Calculations on As2 In4 N1 P1 (space group Cm) with PET-MAD-S 1.6 (machine-learned potential) yield a bulk modulus B$_{0}$ of 69 GPa. Calculations on Lu1 Pd2 Si2 (space group I4/mmm) with PBEsol yield an electrical resistivity at 300 K of 15.9 μΩ·cm. With HISS+SOC, we obtain for Ba2LuPO6 (space group Fm-3m) (+0.8% biaxial strain in the (001) plane) a computed direct gap E$_{g}$,dir of 7.067 eV, a strain energy per atom of 1.673 meV/atom and a mean in-plane normal stress in the tension-positive convention of 2.669 GPa. With HSE06, we obtain for Ir2CuNiAl4 (space group C222) a DOS within ~0.2 eV of E$_{F}$ of 0.244 states/eV per atom, an arithmetic mean of the Voigt and Reuss shear moduli of 101.6 GPa, a Young's modulus (Voigt–Reuss–Hill average) of 259.6 GPa, a Hill-averaged Poisson ratio of 0.278, a polycrystalline longitudinal sound velocity of 5.825 km s⁻¹ and a v$_{t}$ (polycrystal) of 3.230 km s⁻¹. With CAM-B3LYP, we obtain for Na2 Pd1 S2 (space group Immm) a computed direct gap E$_{g}$,dir of 5.220 eV. With HSE06, we obtain for Mn1 Pb1 Sc1 (space group P6$_{3}$/mmc) a net magnetization of 1.51 μ_B/atom. With PET-MAD-S 1.6 (machine-learned potential), we obtain for ordered W$_{0.375}$Mo$_{0.625}$ (space group P4mm) an arithmetic mean of the Voigt and Reuss shear moduli of 104.9 GPa, a Young's modulus (Voigt–Reuss–Hill average) of 268.3 GPa, a second-order elastic constant C$_{11}$ of 345.7 GPa, a second-order elastic constant C$_{12}$ of 129.0 GPa, a second-order elastic constant C$_{13}$ of 130.9 GPa and a second-order elastic constant C$_{33}$ of 347.6 GPa. Calculations on Al1 Ga1 S4 Sr1 (space group P4/nbm) with PBEsol yield a lowest optical phonon frequency at Γ (imaginary shown as negative) of 58.13 1/cm, an ε$_{∞}$ (isotropic average) of 5.211, an isotropically averaged refractive index n(λ → ∞) of 2.283 and a n$_{e}$ − n$_{o}$ of 0.203.